r2SCAN meta-GGA run on Ta5Ru (P4/mmm, no. 123), Mn_Ru, 1 out of 4 finished: unit-cell edge length a = 3.212 Å, c-axis length = 9.929 Å, average bond length at the dopant site (8 nearest neighbors) = 2.733 Å, per-atom volume change ΔV/V0 = -0.553 %
PET-OMAD-S (machine-learned potential) run on Ca2TaPt3Si4 (P-4m2, no. 115), neutral V_Si (site 1 of 3), 40-atom supercell, referenced to the pure elements finished: formation energy = 1.50 eV
TM run on Cs3ReO5 (Cmcm, no. 63), N_O (site 3 of 3), 1 out of 20 finished: net μ_spin per cell = 1 μB, maximum local spin moment = 0.560 μB
HSE06 hybrid DFT run on Na2CdSTe(11-20) surface (P3m1, no. 156), film thickness 6.8 Å finished: mean distance to the closest neighbouring atom = 2.663 Å, distance between the top and bottom atomic planes of the slab = 4.985 Å, closest atom–atom distance = 2.441 Å
MACE-MPA-0 (machine-learned potential) run on MgCu2SiS4 (I-42m), Ga substituting for Si, 1 in 4 finished: substitution energy E_sub = 0.03 eV
r2SCAN+rVV10 run on CrSeI (Pmmn), sheet, 2 layers finished: net magnetization = 1.00 μB per atom
r2SCAN meta-GGA run on MnFe4Al3(110) surface (P4/mmm, no. 123), film thickness 4.0 Å finished: calculated band gap = 0.00 eV
r2SCAN meta-GGA run on Ta2PdC (R-3m, no. 166), neutral V_Ta, 28-atom supercell finished: mean outward displacement of first-shell atoms from the defect site = 0.022 Å, largest atomic shift in the host crystal = 0.244 Å